First-principles data

HSE06 gives V3SBr7 (Cm) a calculated minimum direct energy gap of 2.12 eV. r2SCAN gives Zn13Pd2 (C2/m) a ρλ along the worst axis of 21.3 ×10⁻¹⁶ Ω m². r2SCAN predicts that Ru2MgP (Cmcm) has a bulk modulus of 161 GPa. r2SCAN+rVV10 predicts that C14H12N4O4 (P-1) has a m_e* at 13° from b of 2.0 m₀, an electron effective mass at 15° from the c axis of 4.2 m₀ and a CB effective mass m_e* at 11° from the a* direction of 17 m₀.